Calculated properties

Crystal & Space group & Theory & Total magnetic moment per atom [Bohr magnetons per atom] \\
\hline
Mn$_{2}$VO$_{4}$ & No. 141 & r2SCAN+U & 0.00 \\